formula, space group, system, theory, remark, result
GeO₂, #56, +1.5% (001) biaxial strain, DFT-r2SCAN, -, "energy relative to the unstrained cell 2.490 meV/atom; mean in-plane stress, positive in tension 1.982 GPa"
SrCaTa2O6, Amm2, -, TPSS, -, density of states within about 0.2 eV of the Fermi level 0.245 states/eV per atom
BaPbHf₂O₆, #38, -, DFT (LDA), doubtful, hole mass (harmonic mean over directions) 1.571 m_e
AgCuGeS₃, #8, -, SevenNet-l3i5 (machine-learned potential), -, lowest optical phonon at the zone centre (negative if imaginary) 45.99 cm⁻¹
CSi₃, #156, shear strain of +3.6% between the [0001] and [11̄00] directions, PET-OMAD-S (machine-learned potential), -, energy relative to the unstrained cell 4.163 meV/atom; shear stress 2.498 GPa
TiWO₅, #25, uniaxial strain ∥ [010]: +0.8%, PET-OMAD-S (machine-learned potential), -, volume 13.1 Å³/atom
Rb₄GaTaF₁₂, #164, -, DFT-PBEsol, -, mean electronic relative permittivity 2.131
La₂ScAlO₆, #148, +0.8% (0001) biaxial strain, SevenNet-0 (machine-learned potential), -, volume 12.4 Å³/atom